Simulation summary

DFT-PBEsol run on C1 Ge1 Si1 Sn1 (space group Pm, #6), under biaxial strain of -1.5% in the (010) plane, other dimensions fixed finished: mean NN distance = 2.085 Å, d_min(Si–first shell) = 1.830 Å, longest Si bond length in the first coordination shell = 1.874 Å
DFT-PBE run on T′-Pr₂CuO₄, under biaxial strain of +2.4% in the (001) plane, other dimensions fixed finished: mean NN distance = 2.228 Å, d_min(Cu–first shell) = 2.033 Å, longest Cu bond length in the first coordination shell = 2.033 Å
DFT-PBE run on Ge1 S2 (space group Pa-3, #205), with the lattice vectors of SnS₂ finished: mean NN distance = 2.618 Å, avg. NN distance at the Ge site (6 neighbors) = 2.618 Å
DFT-PBEsol run on As1 Co2 I1, atomically thin sheet finished: mean NN distance = 2.316 Å, geometric thickness (center to center of the outermost atoms) = 2.897 Å, lattice parameter along the a axis = 3.733 Å, avg. NN distance at the Co site (8 neighbors) = 2.503 Å
DFT-PBEsol run on β-NaFeO2-type MgSiN₂, under biaxial strain of -3% in the (100) plane, other dimensions fixed finished: mean NN distance = 1.792 Å, d_min(Si–first shell) = 1.710 Å, longest Si bond length in the first coordination shell = 1.743 Å
DFT-PBE run on Al1 As1 O4 (space group I-4, #82) (remark: doubtful) finished: mean NN distance = 1.707 Å
DFT-PBEsol run on gallium aluminum phosphide (Ga₂AlP₃) (space group I-4m2, #119), under biaxial strain of +1.5% in the (001) plane, other dimensions fixed finished: mean NN distance = 2.382 Å, d_min(Ga–first shell) = 2.380 Å, longest Ga bond length in the first coordination shell = 2.383 Å
DFT-PBEsol run on S2 Se1 Te1 Zr2, atomically thin sheet finished: mean NN distance = 2.612 Å, geometric thickness (center to center of the outermost atoms) = 3.474 Å, lattice parameter along the a axis = 3.713 Å, lattice parameter b = 6.444 Å, avg. NN distance at the Zr site (6 neighbors) = 2.665 Å
DFT-PBEsol run on Ge2 O6 Sn1 (space group C2, #5), under biaxial strain of +2% in the (010) plane, other dimensions fixed finished: mean NN distance = 1.790 Å, longest O bond length in the first coordination shell = 1.953 Å
DFT-PBEsol run on ScNbSe6, sheet, on the lattice of LuNbSe6 finished: mean NN distance = 2.555 Å, geometric thickness (center to center of the outermost atoms) = 6.428 Å, avg. NN distance at the Sc site (8 neighbors) = 2.757 Å
DFT-r2SCAN run on InGa5As5Sb (space group P3m1), +2.4% biaxial strain in the (0001) plane, other dimensions held finished: mean NN distance = 2.516 Å, d_min(In–first shell) = 2.614 Å, longest In bond length in the first coordination shell = 2.669 Å
rev-vdW-DF2 run on chromium selenide (CrSe₂) (space group P-3m1, #164), under biaxial strain of +1.5% in the (0001) plane, other dimensions fixed finished: mean NN distance = 2.492 Å, d_min(Se–first shell) = 2.492 Å, longest Se bond length in the first coordination shell = 2.492 Å
DFT-PBEsol run on Au2In3Sb (space group R3m), +2% biaxial strain in the (0001) plane, other dimensions held finished: mean NN distance = 2.858 Å, d_min(Au–first shell) = 2.828 Å, longest Au bond length in the first coordination shell = 2.980 Å
PBE+D3(BJ) run on HfTi4Se10 (space group P-3m1), +2.4% biaxial strain in the (0001) plane, other dimensions held finished: mean NN distance = 2.588 Å, d_min(Ti–first shell) = 2.572 Å, longest Ti bond length in the first coordination shell = 2.574 Å
DFT-PBEsol run on tetragonal CsAuCl3 perovskite (space group I4/mmm), +2.4% uniaxial strain along [001], other dimensions held finished: mean NN distance = 2.593 Å, d_min(Au–first shell) = 2.300 Å, longest Au bond length in the first coordination shell = 2.330 Å
DFT-PBEsol run on titanium niobium oxide (TiNbO₄) (space group I-4m2, #119), under +3.38% shear between [100] and [001] finished: mean NN distance = 1.977 Å, d_min(Ti–first shell) = 1.966 Å, longest Ti bond length in the first coordination shell = 2.013 Å